DFT results

Task: estimate the r2SCAN+rVV10 result for a regular Si-O bond near the interface of SiO$_{2}$ on Si(001) (0.7 Å into the amorphous SiO2 from interface 1, total charge 0, reaction: among the atoms of Si-O + HF, a step that breaks F-H and forms Si-F and O-H) (remark: one path at one site in one model; the reactants have a lower arrangement; not checked against measurements).
Answer: energy of the initial state with respect to the neutral site plus free HF -0.21 eV

Q: What does r2SCAN+rVV10 give for a near-interface Si-O bond in amorphous SiO$_{2}$/β-Ga$_{2}$O$_{3}$(-201) (1.7 Å into the amorphous SiO2 from interface 1, total charge 0, reaction: Si-O + HF → Si-F + H-O) (remark: one path at one site in one model; the bonds that change differ from those named; an end point may not be fully relaxed; the reactants have a lower arrangement; not checked against measurements)?
A: The energy of the initial state with respect to the neutral site plus free HF is -0.27 eV.

Q: What does r2SCAN+rVV10 give for vacant O site near the junction of GeO$_{2}$ with the (001) surface of Ge (1.9 Å into the amorphous GeO2 from interface 1, total charge 0, reaction: Ge-Ge + HF → Ge-F + H-Ge) (remark: one path at one site in one model; an end point may not be fully relaxed; not checked against measurements)?
A: The energy of the initial state with respect to the neutral site plus free HF is -0.52 eV and the TS energy referenced to the separated reactants, neutral site and gas-phase HF is 1.26 eV.